Computed values

single hydrogen atom on a suspended graphene membrane with one carbon atom missing, at the landing position by rev-vdW-DF2 on r2SCAN+rVV10 geometries -> total magnetic moment μ_tot (spin contribution) 0.83 μB
Ru_S in free-standing monolayer 2H-MoS2 by HSE06 hybrid DFT (remark: such sites, shapes and spins missed their lab check) -> net spin magnetic moment (q = -1) 1 μB, shortest Ru–Mo bond length, charge state -1 2.57 Å, q_Bader(Ru), charge state -1 -0.01 e
O vacancy near the interface of monoclinic HfO2(001) on amorphous SiO2, at a depth of 2.0 Å in amorphous SiO2 from interface 1, 2-fold coordinated by Si by HSE06 hybrid DFT (remark: one site in one model) -> net magnetic moment (spin only) in charge state +2 0.00 μB, minimum Si–Si distance across the vacancy (q = +2) 4.66 Å
Ge on Sn's site beside a vacancy of S in free-standing monolayer 1T-SnS2 by HSE06 hybrid DFT (remark: such sites, shapes and spins missed their lab check) -> net spin magnetic moment (q = +2) 0.0 μB, shortest Ge–S bond length, charge state +2 2.24 Å, q_Bader(Ge), charge state +2 1.47 e, net spin magnetic moment (q = +1) 1 μB, shortest Ge–S bond length, charge state +1 2.31 Å, q_Bader(Ge), charge state +1 1.14 e
oxygen interstitial close to the amorphous SiO2/amorphous InGaZnO4 interface, distance to interface 2 = 3.0 Å, in a-InGaZnO4, local coordination 1 In + 1 O at q = +1, 3 In at q = -2 by HSE06 hybrid DFT (remark: one site in one model) -> net magnetic moment (spin only) in charge state 0 0.00 μB, d(O–O), shortest bond of the O atom, q = 0 1.437 Å, partial charge of the oxygen atom from intrinsic atomic orbitals, charge state 0 -0.48 e
near-interface Si dangling bond (three Si–C back bonds) in SiO2/4H-SiC(11-20) after H addition, 0.8 Å into the 4H-SiC from interface 2 by HSE06 hybrid DFT (remark: one site in one model) -> net magnetic moment (spin only) in charge state 0 0.00 μB
V_O + 2 H near the a-Al2O3/a-InGaZnO4 interface, a-InGaZnO4 side of interface 2, d = 1.6 Å by HSE06 hybrid DFT (remark: one site in one model; the passivant doesn't stay bonded at the defect) -> net magnetic moment (spin only) in charge state +4 0.00 μB
near-interface Ge dangling bond with three Ge back-bonds at GeO2/Ge(001), Ge side of interface 2, d = 1.5 Å by HSE06 hybrid DFT (remark: one site in one model) -> net magnetic moment (spin only) in charge state -1 0.00 μB, d(Ge–Ge), shortest bond of the Ge atom, q = -1 2.471 Å, partial charge of the germanium atom from intrinsic atomic orbitals, charge state -1 -0.21 e
interstitial H near the Si(001)/Si4O5N2 interface, 0.5 Å into the Si from interface 2, bonded to 1 N at charge +1, bonded to 1 Si at charge -1 by HSE06 hybrid DFT (remark: one site in one model; its depth differs with its charge) -> net magnetic moment (spin only) in charge state +1 0.00 μB, shortest bond length of the H atom, to N, charge state +1 1.028 Å, partial charge of the hydrogen atom from intrinsic atomic orbitals, charge state +1 0.34 e
an O vacancy with added N near the interface of amorphous Al2O3 on bixbyite In2O3(001), 1.2 Å into the amorphous Al2O3 from interface 1 by HSE06 hybrid DFT (remark: one site in one model) -> net magnetic moment (spin only) in charge state +1 0.00 μB, shortest bond length of the N atom, to O, charge state +1 1.582 Å, partial charge of the nitrogen atom from intrinsic atomic orbitals, charge state +1 -0.65 e
Li adatom defect in free-standing monolayer WSe2 (2H phase) by HSE06 hybrid DFT (remark: such sites, shapes and spins missed their lab check) -> net spin magnetic moment (q = +1) 0.0 μB, shortest Li–Se bond length, charge state +1 2.50 Å, perpendicular height of the Li atom above the sheet's outermost atomic plane for q = +1 1.57 Å, q_Bader(Li), charge state +1 0.90 e, net spin magnetic moment (q = 0) 1 μB, shortest Li–Se bond length, charge state 0 2.45 Å
an N vacancy near the interface of Si3N4 on Si(111), 5.1 Å into the amorphous Si3N4 from interface 2, at a site bonded to 3 Si by HSE06 hybrid DFT (remark: one site in one model) -> net magnetic moment (spin only) in charge state -1 0.00 μB, minimum Si–Si distance across the vacancy (q = -1) 2.25 Å